DFT results

With r2SCAN on r2SCAN+rVV10 geometries, we obtain for a surface Co atom (bonded to 4 Si, and to N of the adsorbate; 0.7 Å above the adsorbate-free surface's top heavy atom) beside reacted N2O (split into N2 (on Co) and O (on Si)) on CoSi2(111) without adsorbates, its outer trilayer consisting of one Co plane between two Si planes (at a coverage of 0.91/nm²) (remark: other products may be lower) a net Bader charge of the cobalt atom in the ground state of -0.10 e and a Co Bader charge (core-hole state, incl. hole charge) of -0.08 e.